Simulation summary

DFT-PBEsol run on CaF₂ [#225], under biaxial strain of -3% in the (001) plane finished: D_calc = 3.385 g/cc, mean nearest-neighbor separation = 2.318 Å, shortest bond length from F to its first coordination sphere = 2.318 Å, longest F–X distance (X = first-shell neighbor) = 2.318 Å, strain along the (001) plane normal = 1.887 %; vs experiment: unstrained CaF2 (fluorite, Fm-3m): density 3.2 g/cm³ (colorless)